DFT results

With HSE06-D3(BJ)//r2SCAN+rVV10, we obtain for the reaction Zr* + 4 F* + 3 NH3(g) → Zr vacancy + ZrF(NH2)3(g) + 3 HF(g) at a top Zr atom (originally bonded to 6 F; already out on the surface, 6.4 Å from its lattice site) on fluorinated m-ZrO2(-111), F areal density 18.0 × 10¹⁴ cm⁻² (in a rebuilt form of the surface, 1.33 nm² cell) (remark: r2SCAN+rVV10 missed its lab check on which materials etch; the surface has many rebuilt forms, and lower ones may exist; the surface is metastable, as it has a lower form) an overall reaction energy per atom removed of 6.09 eV.